hexagonal Ru (#194), fully relaxed (11-22)[-1-123] shear deformation
functional: r2SCAN meta-GGA
remark: past the first instability in r2SCAN
minimum eigenvalue of the acoustic tensor at 10.5% shear strain: 101.1 GPa
minimum eigenvalue of the acoustic tensor at 14% shear strain: 27.5 GPa